With DFT (r2SCAN), we obtain for Cs2V2I3Br3 (space group P-3m1, #164) (m/n superlattice, m = 2, n = 2) (remark: not the ground state) a crystallographic density Dx of 4.421 g/cm³, an avg. NN distance rNN of 2.990 Å, a cell parameter a of 7.993 Å, a cell length c of 13.42 Å, an average distance from Br to its 2 nearest neighbors of 2.664 Å and an average distance from I to its 2 nearest neighbors of 2.850 Å. With DFT-PBE, we obtain for Eu4SeSTe2 (space group P4/mmm, #123) (m/n superlattice, m = 1, n = 1) a density of states within about 0.4 eV of the Fermi energy of 0.186 states/eV per atom, an electron spin polarization in an energy window around EF of 83.63 % and a largest local magnetic moment (spin contribution) of 7.059 μB.